Simulation summary

compound & space group & system & functional & result \\
\hline
AlB3N4 & Amm2 & - & DFT-HSE06 & calculated band-gap energy 6.17 eV \\
TlRb2Cl5 & I4mm & - & DFT-HSE06 & E_onset (α = 10 μm⁻¹) 4.170 eV; R(589 nm) 6.536 %; refractive index at a wavelength of 589 nm 1.687; extinction coefficient at 589 nm 0.000; refractive index at a wavelength of 193 nm 2.076; extinction coefficient at 193 nm 0.700 \\
Ge2TeSe6 & C2/m & (010)-plane biaxial strain: +1.6%, cell clamped out of plane & DFT (LDA) & density of electronic states g(E) within roughly 0.2 eV on either side of the Fermi level 0.161 states/eV per atom \\
WAlInO6 & P-31c & (11-20)-plane biaxial strain: +2.4%, cell clamped out of plane & DFT-HSE06 & calculated band-gap energy 3.84 eV \\